Crystal; Case; Theory; Remark; Mo-O bond length in the transition state (breaking bond) [Å]; Q_ads^TS (Bader, net) [e]; Zero-point energy contribution to the forward activation barrier [eV]
surface reaction MoO2Br2_ads → MoOBr2_ads + O_ads on Mo(110) with 10.7 × 10¹⁴ cm⁻² of preadsorbed O; periodic surface cell of 1.12 square nanometres; rev-vdW-DF2; "the layer has a lower arrangement that the search missed; the saddle has no imaginary mode on a rigid slab; the layer rearranges into a higher form than its reference, and a lower one may exist; an earlier saddle may be higher"; 2.94; -1.79; -0.02